Compound & Space group & Theory & Re εr at 633 nm wavelength & Dielectric loss factor ε″ at 633 nm wavelength \\
\hline
Sc₃CSb & Cmmm & r2SCAN & 5.7 & 12 \\